{"compound": "Ca2Ti2S3O3", "space_group": "Fmm2, orthorhombic", "method": "r2SCAN+D3(BJ)", "remark": "doubtful: it includes the strain energy of another functional's geometry", "energy of mixing from CaTiO3 and CaTiS3 in the I4/mcm structure [meV/atom]": 31.96}
{"compound": "Ca2Ti2S5O", "space_group": "Fmm2, orthorhombic", "method": "r2SCAN+D3(BJ)", "remark": "doubtful: it includes the strain energy of another functional's geometry", "energy of mixing from CaTiO3 and CaTiS3 in the I4/mcm structure [meV/atom]": 55.11}
{"compound": "Ca2Ti2SO5", "space_group": "Fmm2, orthorhombic", "method": "PBEsol", "remark": "doubtful: the cell and its end members may not have kept one structure", "energy of mixing from CaTiO3 and CaTiS3 in the I4/mcm structure [meV/atom]": 14.25}